DFT results

O vacancy in Sr2Bi2O5 (P21/m) (site 4f at 0.17 0.51 0.41) was studied in r2SCAN with HSE06 band edges (remark: further charges may be stable), where its trap level E_t − E_v (2+/+) equals 1.48 eV, its trap depth E_c − E_t (2+/+) equals 1.73 eV, its trap level E_t − E_v (+/0) equals 1.90 eV and its trap depth E_c − E_t (+/0) equals 1.32 eV.

Within r2SCAN+rVV10, a random solid solution of Cd0.244Pb0.756S (Fm-3m, No. 225) is found to have a cell volume per atom of 25 A^3/atom.

The (001) surface of RbCrO3Cl (P21/c) (ending in O over RbCrCl, from the bulk band edges) was studied in DFT-r2SCAN, where its ionization potential equals 7.7 eV.

Within r2SCAN with HSE06 band edges, a substitutional F impurity at the S site (F_S) in monoclinic InCuSeS (Cc, No. 9) (optimal growth conditions for forming the defect) is found to have a defect formation energy at mid-gap of 0.98 eV.